First-principles data

Cs2CdGeS4 (space group I-4) by DFT-PBEsol → static relative permittivity 10.5